Calculations on the Nb-Mn-Co compound Nb₂Mn₃Co (R-3m) with OFR2 yield a calculated band gap of 0.0 eV.
Calculations on WSiO₄ (I4₁md) (I41md ordering) with DFT (r2SCAN) yield a calculated band gap of 0.8 eV.
Calculations on thortveitite-type Sc₂Si₂O₇ with vdW-DF-cx yield a calculated band gap of 4.4 eV.
Calculations on Ca₄P₂ClI (R-3m) with DFT-PBEsol yield a calculated band gap of 1.4 eV.